Computed values

Calculations on GdMnSb2O8 [P2] with PBEsol yield a magnetic moment per atom of 0.9 μB/atom.
Calculations on tetragonal ReCr2O6(100) [P4_2/mnm, tetragonal] (4.5 Å thick film) with PBEsol+U yield a magnetic moment per atom of 0.8 μB/atom.
Calculations on orthorhombic Mn3P(001) [Cmcm, orthorhombic] (5.2 Å thick film) with PBEsol (remark: not the ground state; doubtful) yield a magnetic moment per atom of 1.2 μB/atom.
Calculations on rhombohedral Co4Pd8NiPt3 [R3m, rhombohedral] with SOGGA11 yield a magnetic moment per atom of 0.7 μB/atom.
With r2SCAN, we obtain for rhombohedral FeTlO3 [R-3, rhombohedral] (remark: not the ground state) a magnetic moment per atom of 0.6 μB/atom.
With PBEsol, we obtain for tetragonal Rb2CoF4 [I4/mmm, tetragonal] a magnetic moment per atom of 0.4 μB/atom.
With HSE06, we obtain for monoclinic Ag2MnAlS4 [C2, monoclinic] a magnetic moment per atom of 0.5 μB/atom.
Calculations on rhombohedral Pt2NiCu5(11-20) [R3m, rhombohedral] (3.9 Å thick film) with r2SCAN yield a magnetic moment per atom of 0.2 μB/atom.
Calculations on monoclinic FeCuPd8Pt [Cm, monoclinic] with MS1 yield a magnetic moment per atom of 0.5 μB/atom.
Calculations on tetragonal Sc5CoNi4(110) [P4/mmm, tetragonal] (6.6 Å thick film) with HISS yield a magnetic moment per atom of 0.0 μB/atom.
Calculations on monoclinic Co3In2O8(110) [C2/m, monoclinic] (9.9 Å thick film) with PBEsol yield a magnetic moment per atom of 0.2 μB/atom.
Calculations on trigonal Sr2NiF6 [P-3m1, trigonal] with mBJ yield a magnetic moment per atom of 0.2 μB/atom.